First-principles data

r2SCAN meta-GGA predicts that a mercury-for-silicon substitution in α-quartz silica (net magnetization 0 μB (q = 0), 1 μB (q = -1), metastable geometry for q = 0) (remark: a lower electronic state was found; one vibration describes it poorly; such values missed their lab check) has a Huang–Rhys factor in charge state 0, starting from the geometry of charge state -1 of 40, a ħΩ (charge 0, 0/-1 configuration coordinate) of 11 meV, a Huang–Rhys factor in charge state -1, starting from the geometry of charge state 0 of 80, a ħΩ (charge -1, 0/-1 configuration coordinate) of 12 meV, a full width at half maximum of the emission band at 0 K for electron capture at charge 0 of 0.49 eV and an emission linewidth at 0 K for hole capture by the -1 charge state of 0.49 eV.